Computed values

| formula | space group | system | method | result |
|---|---|---|---|---|
| FeGeAl | I4mm | - | DFT (LDA) | DOS within ~0.2 eV of EF 0.483 states/eV per atom; Fermi-surface average of vF 2.848 10⁵ m/s; spin polarisation near the Fermi level -8.07 %; largest local spin magnetic moment μ_spin 0.925 μB; magnetocrystalline anisotropy energy (MAE, easy axis positive) -0.034 meV atom⁻¹; magneto-crystalline anisotropy energy (MAE) per volume (positive values favour an easy axis) -0.442 MJ/m³ |
| YIn2Ga6 | P6/mmm | - | DFT-PBEsol | DOS within ~0.2 eV of EF 0.399 states/eV per atom |
| Zr2ScCo3 | Immm | - | DFT-r2SCAN | DOS within ~0.2 eV of EF 0.737 states/eV per atom |
| TiMoPtSi3 | Amm2 | - | mBEEF | DOS within ~0.2 eV of EF 0.501 states/eV per atom |
| Ti2S3 | R-3 | -1.5% uniaxial strain along [11-20] | r2SCAN+D3(BJ)-ATM | DOS within ~0.2 eV of EF 0.555 states/eV per atom; E_strained − E_unstrained 1.760 meV atom⁻¹; uniaxial stress (+ tensile, − compressive) -2.282 GPa |
| YTeSe2O | P4/nmm | - | DFT-PBEsol | DOS within ~0.2 eV of EF 0.148 states/eV per atom |
| Co2NiSn | P4/mmm | - | GAM | DOS within ~0.2 eV of EF 1.691 states/eV per atom; Fermi-surface average of vF 1.815 10⁵ m/s; spin polarisation near the Fermi level -71.63 %; largest local spin magnetic moment μ_spin 1.638 μB |
| V2MoGe2 | P4/mbm | - | DFT-HSE06 | DOS within ~0.2 eV of EF 0.529 states/eV per atom |